| compound | functional | nearest surface Ru distance from adsorbate O [angstrom] | nearest surface Ru distance from adsorbate C [angstrom] | r$_{max}$(O–C), adsorbate-internal bonds [angstrom] | d$_{max}$(C-C) within the adsorbate [angstrom] | r$_{max}$(C–F), adsorbate-internal bonds [angstrom] |
|---|---|---|---|---|---|---|
| CF$_{3}$C(O)CHC(CF)O/Ru(0001) | rev-vdW-DF2 | 2.01 | 2.03 | 1.42 | 1.53 | 1.39 |